{"compound": "cadmium oxyorthosilicate (101) surface", "space_group": "P4/nmm", "system": "terminated by half a layer of Cd over 2 O", "method": "r²SCAN", "energy of filled surface states above the top of the valence band [eV]": 0.27, "tensile surface stress τ averaged over in-plane directions [N/m]": 0.5}
{"compound": "ZnLiKP₂O₇ (110) surface", "space_group": "Pmc2₁", "system": "terminated by half a layer of K over 2 O", "method": "r²SCAN", "energy of filled surface states above the top of the valence band [eV]": 0.48, "depth of empty surface states below the conduction band minimum [eV]": 0.19, "tensile surface stress τ averaged over in-plane directions [N/m]": 0.0}
{"compound": "NASICON-type calcium zirconium phosphate (011̄2) surface", "system": "terminated by P over O", "method": "r²SCAN", "energy of filled surface states above the top of the valence band [eV]": 0.81, "depth of empty surface states below the conduction band minimum [eV]": 0.35, "tensile surface stress τ averaged over in-plane directions [N/m]": 0.6}
{"compound": "CsTa(PO4)2", "space_group": "C2/m", "system": "(11-2) surface, ending in 2 O over O", "method": "r²SCAN", "energy of filled surface states above the top of the valence band [eV]": 1.11, "tensile surface stress τ averaged over in-plane directions [N/m]": 0.4}